DFT results

compound & symmetry & system & method & remark & result \\
\hline
SiO$_2$(101) (α-cristobalite, single SiOH: 4.9 nm⁻²) & - & O atom (in C2H7HfO3Zn; bonded to Zn and Hf; accepting an H bond from O) of the adsorbed product of the step Hf-O-H* + ZnEt2 → Hf-O-ZnEt* + C2H6 (earlier: HfCl4 binds at O-H and loses Cl as HCl, then H2O replaces the grafted group's Cl with OH, releasing HCl (three times)), adsorption density 0.61 nm⁻² & r2SCAN ΔSCF on r2SCAN+rVV10 geometries & not checked against measurements; the product may have lower forms & core-level O 1s binding-energy shift (relative to O bonded to 2 H in gaseous H2O) -3.96 eV; initial-state part of the O 1s shift (relative to O bonded to 2 H in gaseous H2O) -0.39 eV; final-state (screening) part of the O 1s shift (relative to O bonded to 2 H in gaseous H2O) -3.57 eV \\
rutile SnO2 & P42/mnm & N on O's site & DD-RSH-CAM & this method missed its lab check on levels & zero phonon line (hole capture at charge -1) 3.68 eV; relaxation energy (hole capture at charge -1) 1.05 eV; mean phonon energy (hole capture at charge -1) 59 meV; lower bound on the Huang Rhys factor (hole capture at charge -1) 17.9; classical barrier to nonradiative capture (hole capture at charge -1) 1.64 eV; emission peak if radiative (hole capture at charge -1) 2.63 eV \\
Si-N bond-breaking reaction in wet etching of silicon nitride (modeled as a Si(NH$_2$)$_2$F-NHSiH$_3$ cluster) by aqueous HF$_2$⁻ with NH$_4$⁺ & - & 3 extra explicit H2O, [preassociated etchant] = 1 M, associative alternative to the lowest-energy path found & ωB97M-V/C-PCM//B3LYP-D4 & this method missed its lab check; ωB97M-V's Si-N barriers are far below those from measured etch rates & Gibbs energy barrier at 25 °C (largest rise from the reactants or any minimum reached first) 51.7 kJ/mol \\
CH$_3$C(O)OOH + Si(OH)$_2$(SiH$_3$)$_2$ reaction yielding CH$_3$COOH + Si(OH)$_2$(SiH$_3$)(OSiH$_3$) in water & - & solutes in molecular (undissociated) form, 1 M in pure water, implicit solvation only & LC-ωPBE-D3(BJ)/SMD//B3LYP-D4 & checked against only a few measurements & Gibbs energy of reaction at 25 °C -538.7 kJ/mol \\
gaseous CH2OH & - & name: hydroxymethyl radical & B2GP-PLYP-D3(BJ)//ωB97X-D3(BJ) & the ion is at best metastable & adiabatic electron affinity -0.32 eV \\
CH$_3$F/monolayer MoS$_2$, freestanding & - & molecularly adsorbed at 0.72 per nm² & rev-vdW-DF2//r2SCAN+rVV10 & not checked against measurements & adsorption energy (negative if bound) -0.17 eV \\
amorphous InGaZnO4 of low density (5.24 g/cm³) & - & Ga atom (neighbours O at 1.80, 1.85, 1.86 and 1.87 Å; nearest metal Zn at 2.98 Å; 2.5 Å from the defect) at interstitial H (charge +1; as a hydroxyl; nearest metals Ga at 2.4 Å, Ga at 2.5 Å, Zn at 2.9 Å, Zn at 3.1 Å and Ga at 3.2 Å) & HSE06 ΔSCF on r2SCAN geometries & not checked against measurements; a learned potential made the glass; without the cell's charged background, about 0.2 eV higher per unit of positive charge & core-level Ga 2p binding-energy shift (relative to its element's mean in the defect-free film) 0.15 eV \\
F-covered W(110) (3.5 F atoms per nm² on the terrace) & - & etch step *WO2 + *F → WO2F(g) (the W is an adatom, and takes F from the terrace), in-plane supercell area: 1.13 nm2 & RPBE//r2SCAN+rVV10 & not checked against measurements; a higher saddle may lie on the way; the open-shell product is less sure & overall barrier (largest rise from any state to a later one, desorption included) 3.80 eV \\